Simulation summary

URh₂Si₂ in I4/mmm, No. 139 by PBEsol+SOC -> magnetic moment 0.00 μB per atom
FeCoIn in I4mm by AM05 -> DOS near EF (about ±0.2 eV) 0.765 states/eV per atom, average electron speed at the Fermi level 3.365 10⁵ m/s, DOS spin polarization near EF -49.94 %, largest atomic spin magnetic moment 2.537 μ_B
rutile VO₂ in P4₂/mnm, No. 136, applied [001]–[100] shear of +1.5% by PBEsol+U -> elastic strain energy 0.578 meV per atom
InGa2AlSb4 in P-42m by SOGGA11 -> lowest zone-center optical phonon frequency (negative if imaginary) -44.64 cm⁻¹
CdAsP in C2, No. 5 by DFT (r2SCAN) -> theoretical band gap Eg 0.00 eV
Sr4P2ClI in R-3m by DFT (r2SCAN) -> harmonic mean of the directional hole effective masses 0.851 m₀
orthorhombic perovskite SrMoO₃ in Imma, No. 74, uniaxially strained by -0.75% along [001] by DFT (PBEsol) -> cell parameter a 5.608 angstrom, cell length b 7.909 angstrom, cell parameter along the c axis 5.546 angstrom, calculated density 6.253 g/cm³, mean distance to the closest neighbouring atom 2.126 angstrom, distance from molybdenum to the closest atom in its first coordination shell 1.972 angstrom; vs lab value: unstrained SrMoO3 (cubic perovskite, Pm-3m): density = 6.127 g/cm³ (theoretical density)
SiI₃At in Pmn2₁, No. 31, at 2 GPa by r2SCAN+D3(BJ) -> harmonic mean of the directional hole effective masses 0.778 m₀
Zr3Rh in Pm-3n, on the lattice of Nb3Rh by PET-OMat-S (machine-learned potential) -> longitudinal acoustic velocity (polycrystalline average) 5.521 km s⁻¹, aggregate shear-wave velocity VS 2.111 km s⁻¹, Debye temperature (elastic) 275.6 K; vs lab value: unstrained Zr3Rh (amorphous): Debye temperature = 191 K (calorimetric, liquid quenched)
MgZnPt₆ in Fm3̄m, No. 225, under biaxial strain of -2.4% in the (111) plane, other dimensions fixed by r2SCAN+SOC -> theoretical band gap Eg 0.00 eV
In₂Ga₃P₄As in R3m, No. 160 by PET-OMAD-S (machine-learned potential) -> formation enthalpy -0.27 eV per atom
ReNi4 in I4/m by optB86b-vdW -> theoretical band gap Eg 0.00 eV